monoclinic As1 Nb1 P1 Ta1 (space group Cm), biaxially strained by -1.5% in the (010) plane
functional: DFT (LDA)
density of states within about 0.2 eV of the Fermi level: 0.157 states/eV per atom

HfZrTiSe6 (space group P3m1)
functional: DFT-PBEsol
remark: doubtful
density of states within about 0.2 eV of the Fermi level: 0.468 states/eV per atom